Calculated properties

| Crystal | Case | Method | Remark | Result |
|---|---|---|---|---|
| bare bixbyite Y2O3(111) | recoil ejection of O from the surface, kick along the outward normal to the O atom, which has 3 O-Y bonds to the surface and is outermost, 1.94 nm² cell at 0 K | r2SCAN molecular dynamics | not checked against measurements | outward kinetic energy left to the O once it has escaped (estimated after a recoil of 10.19 eV) 0.33 eV; outward kinetic energy left to the O once it has escaped (estimated after a recoil of 13.69 eV) 3.91 eV |
| bare anatase TiO2(101) | recoil ejection of O from the surface, kick 25° from the outward normal at a random open azimuth to the O atom, which has 2 O-Ti bonds to the surface and is outermost, 1.16 nm² cell at 0 K | r2SCAN molecular dynamics | not checked against measurements | outward kinetic energy left to the O once it has escaped (estimated after a recoil of 9.531 eV) 0.22 eV; outward kinetic energy left to the O once it has escaped (estimated after a recoil of 10.12 eV) 0.67 eV; outward kinetic energy left to the O once it has escaped (estimated after a recoil of 13.48 eV) 3.43 eV |
| initially bare TiN(100), then modified (N replaced by 2 O: 11.2 per nm²) | recoil ejection of O from the surface, kick along the outward normal to the O atom, which has 2 O-Ti bonds to the surface and lies 0.08 Å below the highest atom, 0.71 nm² cell at 0 K | r2SCAN molecular dynamics | not checked against measurements | outward kinetic energy left to the O once it has escaped (estimated after a recoil of 11.31 eV) 0.16 eV; outward kinetic energy left to the O once it has escaped (estimated after a recoil of 13.15 eV) 2.60 eV |
| Ru(0001), with a quarter layer of O in hcp hollows (2×2) | recoil ejection of O from the surface, kick 25° from the outward normal at a random open azimuth to the O atom, which has 3 O-Ru bonds to the surface and is outermost, 1.01 nm² cell at 0 K | r2SCAN molecular dynamics | not checked against measurements | outward kinetic energy left to the O once it has escaped (estimated after a recoil of 7.612 eV) 0.14 eV; outward kinetic energy left to the O once it has escaped (estimated after a recoil of 8.12 eV) 0.58 eV; outward kinetic energy left to the O once it has escaped (estimated after a recoil of 9.565 eV) 1.78 eV |